Q: What does r2SCAN+rVV10 give for the reaction O-Zr(OtBu)3* + H2O → O-Zr(OH)(OtBu)2* + tBuOH (co-reactant's ligand exchange; following O-H* + Zr(OtBu)4 → O-Zr(OtBu)3* + tBuOH; the grafted Zr is bonded to two O of the surface) on hydroxylated m-ZrO<sub>2</sub>(-111) with 4.5 bridging OH per nm² (in-plane supercell area of 1.33 nm²)?
A: The saddle-point distance R(H···O) of the bond formed in the reaction is 1.09 Å, the saddle-point distance R(Zr···O) of the bond formed in the reaction is 2.71 Å, the saddle-point distance R(O···H) of the bond broken in the reaction is 1.34 Å, the transition-state Zr-O bond length, shorter of the two bonds broken is 2.15 Å and the transition-state Zr-O bond length, longer of the two bonds broken is 4.07 Å.

Task: estimate the r2SCAN+rVV10 result for the reaction MeOH → OMe* + H* (dissociative adsorption) on adsorbate-free anatase TiO<sub>2</sub>(101) (in-plane supercell area of 1.16 nm²).
Answer: saddle-point distance R(H···O) of the bond formed in the reaction 1.17 Å, saddle-point distance R(O···Ti) of the bond formed in the reaction 2.00 Å, saddle-point distance R(H···O) of the bond broken in the reaction 1.33 Å and lower bound on the magnitude of the TS imaginary frequency 964 cm⁻¹

Task: estimate the r2SCAN+rVV10 result for the reaction O-Ni(iPr-amd)* + H2O + H2O → O-Ni(OH)* + HiPr-amd + H2O (co-reactant's ligand exchange; following O-H* + Ni(iPr-amd)2 → O-Ni(iPr-amd)* + HiPr-amd; the grafted Ni is bonded to one O and one OH of the surface; iPr-amd = N,N'-diisopropylacetamidinato) on hydroxylated α-cristobalite SiO<sub>2</sub>(101) with 4.9 single silanols per nm² (A = 1.63 nm² per surface cell) (remark: the reference surface isn't in its lowest form; the reference surface relaxed to a lower form).
Answer: R(H-O) in the transition-state geometry, new bond 1.26 Å, R(H-N) in the transition-state geometry, new bond 1.29 Å, R(Ni-O) in the transition-state geometry, new bond 2.01 Å, transition-state interatomic distance of the O–H bond broken in the reaction, smaller of two values 1.16 Å, TS bond length of the longer of the two O–H bonds that are cleaved 1.21 Å and transition-state interatomic distance of the Ni–N bond broken in the reaction, smaller of two values 2.03 Å

Q: What does r2SCAN+rVV10 give for the reaction OH* + tBuOH → OtBu* + H2O (surface group's replacement) on hydroxylated bixbyite In<sub>2</sub>O<sub>3</sub>(111), OH_br density = 3.4 nm⁻² (br = bridging) (A = 1.78 nm² per surface cell)?
A: The R(H-O) in the transition-state geometry, new bond is 1.18 Å, the R(In-O) in the transition-state geometry, new bond is 2.19 Å, the transition-state interatomic distance of the O–H bond broken in the reaction is 1.22 Å, the transition-state interatomic distance of the In–O bond broken in the reaction, smaller of two values is 2.17 Å, the TS bond length of the longer of the two In–O bonds that are cleaved is 3.65 Å and the lower bound on ν<sub>imag</sub> at the transition state is 56 cm⁻¹.

Q: What does r2SCAN+rVV10 give for the reaction O-Ti(OiPr)3* + H2O → O-Ti(OH)(OiPr)2* + iPrOH (co-reactant's ligand exchange; following O-H* + Ti(OiPr)4 → O-Ti(OiPr)3* + iPrOH; the grafted Ti is bonded to two O of the surface) on hydroxylated monoclinic HfO<sub>2</sub>(-111) with 2.3×10¹⁴ cm⁻² terminal and 2.3×10¹⁴ cm⁻² bridging OH groups (A = 1.31 nm² per surface cell)?
A: The R(H-O) in the transition-state geometry, new bond is 1.17 Å, the R(Ti-O) in the transition-state geometry, new bond is 2.45 Å, the transition-state interatomic distance of the O–H bond broken in the reaction is 1.22 Å, the transition-state interatomic distance of the Hf–O bond broken in the reaction is 2.26 Å, the transition-state interatomic distance of the Ti–O bond broken in the reaction is 2.29 Å and the lower bound on ν<sub>imag</sub> at the transition state is 382 cm⁻¹.